Calculated properties

r2SCAN+D3(BJ) gives orthorhombic SSeSi [Ima2, orthorhombic] (P = 6 GPa) a minimum optical phonon frequency ω_min at the Γ point (imaginary modes negative) of 114.9 cm-1.

PBEsol gives trigonal yttrium scandium aluminum nitride YScAlN3 [P3m1, trigonal] (uniaxial strain ε = -1% along [0001]) (remark: without LO-TO splitting) a highest phonon wavenumber at q = 0 (without LO–TO splitting) of 663 cm-1.

HSE06 predicts that SnPb2SiO8 [Immm] has a theoretical density of 8.115 g/cm^3, a mean distance to the closest neighbouring atom of 1.913 Å, a cell length a of 6.255 Å, a lattice constant b of 6.704 Å, a lattice constant c of 6.726 Å and a mean distance between the lead site and the 6 closest atoms of 2.136 Å.

PET-OMat-S (machine-learned potential) predicts that CaZr2Ru2 [I4/mmm] has an E_form of -0.2 eV/atom.